When As on Ge's site in TlAlGeS3 in P21/m is calculated with r²SCAN with HSE06 band edges, the zero phonon line (hole capture at charge 0) is 0.86 eV, the relaxation energy (hole capture at charge 0) is 0.58 eV, the mean phonon energy (hole capture at charge 0) is 22 meV, the lower bound on the Huang Rhys factor (hole capture at charge 0) is 26.1 and the classical barrier to nonradiative capture (hole capture at charge 0) is 0.04 eV.